Relaxed structures from a DFT study of these cases, among others:
- a parallel bilayer of CdI2-type PbBr2 in AbC AbC stacking; sites lettered from the bottom, anions in capitals
- a parallel bilayer of CdI2-type PbBr2 in AbC BcA stacking; sites lettered from the bottom, anions in capitals
- a parallel bilayer of CdI2-type PbBr2 midway between AbC AbC and AbC BcA stacking; sites lettered from the bottom, anions in capitals
- a parallel bilayer of CdI2-type PbBr2 in AbC CaB stacking; sites lettered from the bottom, anions in capitals
- a parallel bilayer of CdI2-type PbBr2 sliding from AbC AbC to AbC BcA stacking; sites lettered from the bottom, anions in capitals
- a parallel bilayer of CdI2-type PbBr2 with its upper layer shifted 1/6 of the cell's long diagonal from AbC CaB stacking; sites lettered from the bottom, anions in capitals
- a parallel bilayer of CdI2-type PbBr2 with its upper layer shifted 5/12 of the cell's long diagonal from AbC CaB stacking; sites lettered from the bottom, anions in capitals
- a parallel bilayer of CdI2-type PbBr2 with its upper layer shifted 7/12 of the cell's long diagonal from AbC CaB stacking; sites lettered from the bottom, anions in capitals

They can include metastable forms, forms that only their symmetry keeps from distorting, and reference structures, such as a clean host or a free molecule. Many lattices were held, and may come from another functional.

A free-standing sheet (2 Br and 1 Pb atoms), relaxed in r2SCAN+rVV10 with the lattice free:
3
Lattice="3.7889 -2.1875 0 3.7889 2.1875 0 0 0 18" pbc="T T F"
Br 0 0 7.303
Pb 2.526 0 9
Br 5.052 0 10.697

A free-standing sheet (4 Br and 2 Pb atoms), relaxed in r2SCAN+rVV10:
6
Lattice="3.7889 -2.1875 0 3.7889 2.1875 0 0 0 24" pbc="T T F"
Br 0 0 6.68
Pb 2.526 0 8.377
Br 5.052 0 10.073
Br 5.052 0 13.927
Pb 0 0 15.623
Br 2.526 0 17.32

A free-standing sheet (4 Br and 2 Pb atoms), relaxed in r2SCAN+rVV10 with the layers' lateral shift held:
6
Lattice="3.7889 -2.1875 0 3.7889 2.1875 0 0 0 24" pbc="T T F"
Br 0.002 0 6.839
Pb 2.534 0 8.535
Br 5.041 0 10.231
Br 6.325 0 13.769
Pb 1.255 0 15.465
Br 3.787 0 17.161

A free-standing sheet (4 Br and 2 Pb atoms), relaxed in r2SCAN+rVV10:
6
Lattice="3.7889 -2.1875 0 3.7889 2.1875 0 0 0 24" pbc="T T F"
Br 0 0 7.116
Pb 2.526 0 8.812
Br 5.052 0 10.506
Br 0 0 13.494
Pb 2.526 0 15.188
Br 5.052 0 16.884

A free-standing sheet (4 Br and 2 Pb atoms), relaxed in r2SCAN+rVV10 with the layers' lateral shift held:
6
Lattice="3.7889 -2.1875 0 3.7889 2.1875 0 0 0 24" pbc="T T F"
Br 7.577 0 7.063
Pb 2.519 0 8.759
Br 5.06 0 10.453
Br 0.624 0 13.547
Pb 3.164 0 15.241
Br 5.685 0 16.937

A free-standing sheet (4 Br and 2 Pb atoms), relaxed in r2SCAN+rVV10 with the layers' lateral shift held:
6
Lattice="3.7889 -2.1875 0 3.7889 2.1875 0 0 0 24" pbc="T T F"
Br 0.001 0 7.028
Pb 2.523 0 8.724
Br 5.053 0 10.417
Br 1.261 0 13.583
Pb 3.792 0 15.276
Br 6.314 0 16.972

A free-standing sheet (4 Br and 2 Pb atoms), relaxed in r2SCAN+rVV10 with the layers' lateral shift held:
6
Lattice="3.7889 -2.1875 0 3.7889 2.1875 0 0 0 24" pbc="T T F"
Br 0.003 0 7.063
Pb 2.527 0 8.759
Br 5.047 0 10.451
Br 1.899 0 13.549
Pb 4.419 0 15.241
Br 6.943 0 16.937

A free-standing sheet (4 Br and 2 Pb atoms), relaxed in r2SCAN+rVV10:
6
Lattice="3.7889 -2.1875 0 3.7889 2.1875 0 0 0 24" pbc="T T F"
Br 0 0 7.119
Pb 2.526 0 8.815
Br 5.052 0 10.506
Br 2.526 0 13.494
Pb 5.052 0 15.185
Br 0 0 16.881

A free-standing sheet (4 Br and 2 Pb atoms), relaxed in r2SCAN+rVV10 with the layers' lateral shift held:
6
Lattice="3.7889 -2.1875 0 3.7889 2.1875 0 0 0 24" pbc="T T F"
Br 7.575 0 6.84
Pb 2.519 0 8.536
Br 5.062 0 10.231
Br 3.779 0 13.769
Pb 6.322 0 15.464
Br 1.266 0 17.16

A free-standing sheet (2 Br and 1 Pb atoms), relaxed in r2SCAN+rVV10:
3
Lattice="3.7889 -2.1875 0 3.7889 2.1875 0 0 0 24" pbc="T T F"
Br 0 0 10.303
Pb 2.526 0 12
Br 5.052 0 13.697

A free-standing sheet (2 Br and 1 Pb atoms), relaxed in rev-vdW-DF2 with the lattice free:
3
Lattice="3.7882 -2.1871 0 3.7882 2.1871 0 0 0 18" pbc="T T F"
Br 0 0 7.282
Pb 2.525 0 9
Br 5.051 0 10.718

A free-standing sheet (4 Br and 2 Pb atoms), relaxed in rev-vdW-DF2:
6
Lattice="3.7882 -2.1871 0 3.7882 2.1871 0 0 0 25" pbc="T T F"
Br 0 0 7.168
Pb 2.525 0 8.886
Br 5.051 0 10.605
Br 5.051 0 14.395
Pb 0 0 16.114
Br 2.525 0 17.832

A free-standing sheet (4 Br and 2 Pb atoms), relaxed in rev-vdW-DF2 with the layers' lateral shift held:
6
Lattice="3.7882 -2.1871 0 3.7882 2.1871 0 0 0 25" pbc="T T F"
Br 0.003 0 7.319
Pb 2.535 0 9.037
Br 5.039 0 10.755
Br 6.326 0 14.245
Pb 1.254 0 15.963
Br 3.785 0 17.681

A free-standing sheet (4 Br and 2 Pb atoms), relaxed in rev-vdW-DF2:
6
Lattice="3.7882 -2.1871 0 3.7882 2.1871 0 0 0 25" pbc="T T F"
Br 0 0 7.595
Pb 2.525 0 9.313
Br 5.051 0 11.029
Br 0 0 13.971
Pb 2.525 0 15.687
Br 5.051 0 17.405

A free-standing sheet (4 Br and 2 Pb atoms), relaxed in rev-vdW-DF2 with the layers' lateral shift held:
6
Lattice="3.7882 -2.1871 0 3.7882 2.1871 0 0 0 25" pbc="T T F"
Br 7.575 0 7.541
Pb 2.519 0 9.259
Br 5.059 0 10.976
Br 0.623 0 14.024
Pb 3.164 0 15.741
Br 5.684 0 17.459

A free-standing sheet (4 Br and 2 Pb atoms), relaxed in rev-vdW-DF2 with the layers' lateral shift held:
6
Lattice="3.7882 -2.1871 0 3.7882 2.1871 0 0 0 25" pbc="T T F"
Br 0 0 7.498
Pb 2.524 0 9.215
Br 5.053 0 10.931
Br 1.261 0 14.069
Pb 3.79 0 15.785
Br 6.314 0 17.502

A free-standing sheet (4 Br and 2 Pb atoms), relaxed in rev-vdW-DF2 with the layers' lateral shift held:
6
Lattice="3.7882 -2.1871 0 3.7882 2.1871 0 0 0 25" pbc="T T F"
Br 0.003 0 7.526
Pb 2.527 0 9.244
Br 5.046 0 10.959
Br 1.899 0 14.041
Pb 4.418 0 15.756
Br 6.942 0 17.474

A free-standing sheet (4 Br and 2 Pb atoms), relaxed in rev-vdW-DF2:
6
Lattice="3.7882 -2.1871 0 3.7882 2.1871 0 0 0 25" pbc="T T F"
Br 0 0 7.575
Pb 2.525 0 9.293
Br 5.051 0 11.008
Br 2.525 0 13.992
Pb 5.051 0 15.707
Br 0 0 17.425

A free-standing sheet (4 Br and 2 Pb atoms), relaxed in rev-vdW-DF2 with the layers' lateral shift held:
6
Lattice="3.7882 -2.1871 0 3.7882 2.1871 0 0 0 25" pbc="T T F"
Br 7.573 0 7.318
Pb 2.518 0 9.036
Br 5.062 0 10.753
Br 3.777 0 14.247
Pb 6.321 0 15.964
Br 1.266 0 17.682

A free-standing sheet (2 Br and 1 Pb atoms), relaxed in rev-vdW-DF2:
3
Lattice="3.7882 -2.1871 0 3.7882 2.1871 0 0 0 25" pbc="T T F"
Br 0 0 10.782
Pb 2.525 0 12.5
Br 5.051 0 14.218

A free-standing sheet (2 Br and 1 Pb atoms), relaxed in optB86b-vdW with the lattice free:
3
Lattice="3.7693 -2.1762 0 3.7693 2.1762 0 0 0 18" pbc="T T F"
Br 0 0 7.273
Pb 2.513 0 9
Br 5.026 0 10.727

A free-standing sheet (4 Br and 2 Pb atoms), relaxed in optB86b-vdW:
6
Lattice="3.7693 -2.1762 0 3.7693 2.1762 0 0 0 25" pbc="T T F"
Br 0 0 7.161
Pb 2.513 0 8.888
Br 5.026 0 10.615
Br 5.026 0 14.385
Pb 0 0 16.112
Br 2.513 0 17.839

A free-standing sheet (4 Br and 2 Pb atoms), relaxed in optB86b-vdW with the layers' lateral shift held:
6
Lattice="3.7693 -2.1762 0 3.7693 2.1762 0 0 0 25" pbc="T T F"
Br 0.004 0 7.313
Pb 2.522 0 9.039
Br 5.013 0 10.766
Br 6.295 0 14.234
Pb 1.247 0 15.961
Br 3.765 0 17.687

A free-standing sheet (4 Br and 2 Pb atoms), relaxed in optB86b-vdW:
6
Lattice="3.7693 -2.1762 0 3.7693 2.1762 0 0 0 25" pbc="T T F"
Br 0 0 7.578
Pb 2.513 0 9.304
Br 5.026 0 11.029
Br 0 0 13.971
Pb 2.513 0 15.696
Br 5.026 0 17.422

A free-standing sheet (4 Br and 2 Pb atoms), relaxed in optB86b-vdW with the layers' lateral shift held:
6
Lattice="3.7693 -2.1762 0 3.7693 2.1762 0 0 0 25" pbc="T T F"
Br 7.537 0 7.522
Pb 2.506 0 9.249
Br 5.034 0 10.975
Br 0.62 0 14.025
Pb 3.148 0 15.751
Br 5.655 0 17.478

A free-standing sheet (4 Br and 2 Pb atoms), relaxed in optB86b-vdW with the layers' lateral shift held:
6
Lattice="3.7693 -2.1762 0 3.7693 2.1762 0 0 0 25" pbc="T T F"
Br 0 0 7.483
Pb 2.511 0 9.21
Br 5.027 0 10.934
Br 1.255 0 14.066
Pb 3.771 0 15.79
Br 6.282 0 17.517

A free-standing sheet (4 Br and 2 Pb atoms), relaxed in optB86b-vdW with the layers' lateral shift held:
6
Lattice="3.7693 -2.1762 0 3.7693 2.1762 0 0 0 25" pbc="T T F"
Br 0.003 0 7.513
Pb 2.514 0 9.24
Br 5.021 0 10.963
Br 1.889 0 14.037
Pb 4.396 0 15.76
Br 6.907 0 17.487

A free-standing sheet (4 Br and 2 Pb atoms), relaxed in optB86b-vdW:
6
Lattice="3.7693 -2.1762 0 3.7693 2.1762 0 0 0 25" pbc="T T F"
Br 0 0 7.559
Pb 2.513 0 9.285
Br 5.026 0 11.009
Br 2.513 0 13.991
Pb 5.026 0 15.715
Br 0 0 17.441

A free-standing sheet (4 Br and 2 Pb atoms), relaxed in optB86b-vdW with the layers' lateral shift held:
6
Lattice="3.7693 -2.1762 0 3.7693 2.1762 0 0 0 25" pbc="T T F"
Br 7.534 0 7.311
Pb 2.506 0 9.038
Br 5.038 0 10.765
Br 3.757 0 14.235
Pb 6.289 0 15.962
Br 1.261 0 17.689

A free-standing sheet (2 Br and 1 Pb atoms), relaxed in optB86b-vdW:
3
Lattice="3.7693 -2.1762 0 3.7693 2.1762 0 0 0 25" pbc="T T F"
Br 0 0 10.773
Pb 2.513 0 12.5
Br 5.026 0 14.227

A free-standing sheet (2 Br and 1 Pb atoms), relaxed in LDA with the lattice free:
3
Lattice="3.7083 -2.141 0 3.7083 2.141 0 0 0 18" pbc="T T F"
Br 0 0 7.315
Pb 2.472 0 9
Br 4.944 0 10.685

A free-standing sheet (4 Br and 2 Pb atoms), relaxed in LDA:
6
Lattice="3.7083 -2.141 0 3.7083 2.141 0 0 0 24" pbc="T T F"
Br 0 0 6.805
Pb 2.472 0 8.49
Br 4.944 0 10.179
Br 4.944 0 13.821
Pb 0 0 15.51
Br 2.472 0 17.195

A free-standing sheet (4 Br and 2 Pb atoms), relaxed in LDA with the layers' lateral shift held:
6
Lattice="3.7083 -2.141 0 3.7083 2.141 0 0 0 24" pbc="T T F"
Br 0.001 0 6.949
Pb 2.479 0 8.634
Br 4.937 0 10.323
Br 6.188 0 13.677
Pb 1.23 0 15.366
Br 3.707 0 17.051

A free-standing sheet (4 Br and 2 Pb atoms), relaxed in LDA:
6
Lattice="3.7083 -2.141 0 3.7083 2.141 0 0 0 24" pbc="T T F"
Br 0 0 7.247
Pb 2.472 0 8.932
Br 4.944 0 10.622
Br 0 0 13.378
Pb 2.472 0 15.068
Br 4.944 0 16.753

A free-standing sheet (4 Br and 2 Pb atoms), relaxed in LDA with the layers' lateral shift held:
6
Lattice="3.7083 -2.141 0 3.7083 2.141 0 0 0 24" pbc="T T F"
Br -0.001 0 7.186
Pb 2.465 0 8.871
Br 4.953 0 10.56
Br 0.61 0 13.44
Pb 3.098 0 15.129
Br 5.563 0 16.814

A free-standing sheet (4 Br and 2 Pb atoms), relaxed in LDA with the layers' lateral shift held:
6
Lattice="3.7083 -2.141 0 3.7083 2.141 0 0 0 24" pbc="T T F"
Br 0 0 7.136
Pb 2.47 0 8.821
Br 4.946 0 10.51
Br 1.234 0 13.49
Pb 3.711 0 15.179
Br 6.18 0 16.864

A free-standing sheet (4 Br and 2 Pb atoms), relaxed in LDA with the layers' lateral shift held:
6
Lattice="3.7083 -2.141 0 3.7083 2.141 0 0 0 24" pbc="T T F"
Br 0.003 0 7.176
Pb 2.473 0 8.861
Br 4.941 0 10.548
Br 1.857 0 13.452
Pb 4.326 0 15.139
Br 6.796 0 16.824

A free-standing sheet (4 Br and 2 Pb atoms), relaxed in LDA:
6
Lattice="3.7083 -2.141 0 3.7083 2.141 0 0 0 24" pbc="T T F"
Br 0 0 7.228
Pb 2.472 0 8.913
Br 4.944 0 10.599
Br 2.472 0 13.401
Pb 4.944 0 15.087
Br 0 0 16.772

A free-standing sheet (4 Br and 2 Pb atoms), relaxed in LDA with the layers' lateral shift held:
6
Lattice="3.7083 -2.141 0 3.7083 2.141 0 0 0 24" pbc="T T F"
Br 7.414 0 6.948
Pb 2.469 0 8.633
Br 4.95 0 10.321
Br 3.703 0 13.679
Pb 6.184 0 15.367
Br 1.239 0 17.052

A free-standing sheet (2 Br and 1 Pb atoms), relaxed in LDA:
3
Lattice="3.7083 -2.141 0 3.7083 2.141 0 0 0 24" pbc="T T F"
Br 0 0 10.315
Pb 2.472 0 12
Br 4.944 0 13.685

A free-standing sheet (4 Br and 2 Pb atoms), relaxed in r2SCAN+rVV10 with the layers' lateral shift held:
6
Lattice="3.7889 -2.1875 0 3.7889 2.1875 0 0 0 24" pbc="T T F"
Br 3.79 2.182 6.939
Pb 2.523 -0.007 8.635
Br 5.053 0.013 10.33
Br 1.262 0.534 13.67
Pb 3.791 0.554 15.365
Br 6.314 0.552 17.061
